Simulation summary

- Al(CH3)Cl_ad → Al(CH3)_ad + Cl_ad on Al-terminated γ-TiAl (110): harmonic transition-state theory on optB88-vdW//rev-vdW-DF2 (remark: the same calculation in rev-vdW-DF2 missed its lab check on barriers) lg(k_fwd/s⁻¹) at 200 °C 11.1, lg(k_fwd/s⁻¹) at 300 °C 11.4, lg(k_fwd/s⁻¹) at 400 °C 11.6, log₁₀(k_−1/s⁻¹), reverse step, per site with θ = 1 for each reacting adsorbate, T = 300 °C 12.1
- an isolated pair of neutral N and Sr atoms, lowest electronic state found, spin-unrestricted: scalar-relativistic r²SCAN ⟨S²⟩ at 0.15 Å 3.75, ⟨S²⟩ at 0.2 Å 3.75, ⟨S²⟩ at 0.25 Å 3.76, ⟨S²⟩ at 0.3 Å 0.76, ⟨S²⟩ at 0.35 Å 0.76, ⟨S²⟩ at 0.4 Å 0.76
- cleavage of the AlHI–I bond in gas-phase AlHI2: B2GP-PLYP-D3(BJ)//ωB97X-D3(BJ) (remark: not checked against measurements) bond dissociation energy (BDE) at 0 K 3.46 eV
- a-SiO2 with OH:Si = 1:6 (Si36O75H6 cell), reaction Si-O + HCl → Si-Cl + H-O of one molecule with one Si-O bond, local geometry of one site selected for a low transition state: Si–O 1.64 Å, Si–O–Si 125°, 4 O nearest neighbours at the attacked Si, 2 Si at the leaving O: transition-state theory on r²SCAN+rVV10 (remark: not checked against measurements; the glass is a bond-switching model; the highest of 2 saddles; rough, as the saddle's unstable mode wasn't resolved; a higher saddle may lie on the way; no tunnelling or back reaction) log10 of the pre-exponential factor in s⁻¹ at 900 °C, including the zero-point contribution 11.1
- amorphous Si2N2O network, reaction Si-O + NH3 → Si-NH2 + H-O of one molecule with one Si-O bond, at one 1.67 Å bond picked for a low product, with the attacked Si bonded to 2 O and 2 N, and the leaving O to 2 Si at an angle of 89° to the bond, in the product: r²SCAN+rVV10 (remark: a learned potential made the glass; other bonds change too) separation between the Si under attack and the departing O 3.93 Å, Si–N distance (attacked atom to the molecule's N) 1.74 Å, separation of the migrating hydrogen from the molecule-derived nitrogen 4.00 Å, O(leaving)–H(transferred) distance 0.97 Å
- (100) crystal plane of beta-phase ZrF4, as a surface, reaction Zr(C2H5)* + F* + Zn(C2H5)2(g) → Zr(C2H5)2* + ZnF(C2H5)(g) at a top Zr atom (originally bonded to 6 F), 1.54 nm² surface cell: rev-vdW-DF2//r²SCAN+rVV10 (remark: not checked against measurements) reaction energy ΔE for taking up the ligand 1.49 eV
- the gas-phase dissociative electron attachment e⁻ + Zr(OMe)4(NH3) → Zr(OMe)3(NH3)⁻ + OCH3: r²SCAN-D4//ωB97X-D3(BJ) (remark: not checked against measurements) Eth (thermochemical, 0 K) 4.43 eV
- complex of one oxygen vacancy and 2 hydrogen atoms near the a-HfO2/a-In2O3 interface, 6.5 Å into the a-In2O3 from interface 1: DFT (r2SCAN) (remark: one site in one model; a lower structure may be missing; the passivant doesn't stay bonded at the defect; a nearby site is lower; a lower state of another sort isn't counted; includes a wider rearrangement of the stack; an unsure charge correction; not checked against measurements) defect passivation energy, H2 molecule reference, mid-gap Fermi level of amorphous In2O3 (negative = energy released) -4.39 eV
- tungsten carbide [P-6m2, no. 187], vacancy-mediated migration of Cu, occupying the C lattice site, associated with a missing C atom: PBEsol on r²SCAN geometries (remark: the same calculation in r2SCAN missed its lab check) activation energy for diffusion with a frozen-in vacancy concentration 2.17 eV
- bare Cu(111), band of the C-H stretch of CH bonded to two C (4 modes per cell) at the reacting site after the step aniline → NHPh* + H* (aniline dissociates at a bond to H), 0.9 nm² cell: rev-vdW-DF2 (remark: the product may have lower forms) average interatomic distance in the bonds that stretch 1.094 Å
- hydroxylated (101) face of α-cristobalite (SiO2) bearing 4.9 Q³ silanols per nm², etch step (*NH)(*O)2SiF + CH3F(g) → (*NH)(*O)SiF2 + *OCH3 (CH3F breaking the Si-O back bond; NH in place of one of the site's O neighbours), 1.63 nm² surface cell: HSE06-D3(BJ)//r²SCAN+rVV10 with a ωB97M-V cluster correction (remark: r2SCAN+rVV10 missed its lab check on barriers) E(TS) − E(adsorbed reactants) 3.46 eV, transition-state energy relative to the separated reactants 3.05 eV, reverse barrier 2.00 eV
- the reaction CHC* → CH* + C* on Si-terminated tetragonal MoSi2(112): harmonic transition-state theory on rev-vdW-DF2 (remark: this method missed its lab check on barriers; a much lower path may exist) lg(k_fwd/s⁻¹) at 200 °C -8.4, lg(k_fwd/s⁻¹) at 300 °C -4.6, lg(k_fwd/s⁻¹) at 400 °C -1.9
- monoclinic hafnia [P21/c, no. 14], Rh at the Hf position, total spin moment of 2 μB in the +1 charge state and 1 μB in the 0 charge state: DFT (r2SCAN) (remark: the spin is unsure) configuration coordinate displacement ΔQ for the +1/0 transition 1.81 amu^½ Å, maximum displacement of any atom between the q = +1 and q = 0 geometries 0.13 Å
- a-InGaZnO4 cooled at a rate of 270 × 10¹² K/s, O atom (bonded to 3 Ga; to 2 Ga without the defect; 2.72 Å from the defect) at an O vacancy holding one H (charge +1; as H on metal; the missing O was bonded to 1 In and 2 Ga; nearest metals Ga at 1.8 Å, Ga at 2.0 Å, In at 2.5 Å, In at 3.2 Å and Zn at 3.2 Å): LAK on r²SCAN geometries (remark: such values missed their lab check; a learned potential made the glass; includes a lasting rearrangement of the glass) ¹⁷O quadrupolar coupling constant C_Q 5.28 MHz
- HCOOH/Si(100)-p(2×2), clean surface with buckled dimers, coverage 0.85 per nm², reacted: split into CHO2 (on Si) and H (on Si), 1 O-H bond opened: rev-vdW-DF2//r²SCAN+rVV10 (remark: the same calculation in r2SCAN+rVV10 missed its lab check; other products may be lower) adsorption energy with surface reaction, referenced to the gas-phase molecule (exothermic negative) -2.42 eV
- reaction MoO2Cl2* + Si* → MoO2Cl* + SiCl* on Mo(110) precovered with 16.9 Si per nm², surface cell area 1.12 nm²: rev-vdW-DF2 (remark: this method puts whole depositions too far uphill; the surface itself rearranges; the layer rearranges into a higher form than its reference, and a lower one may exist; a ligand has nearly left the adsorbed molecule) energy of reaction with all species adsorbed separately -0.98 eV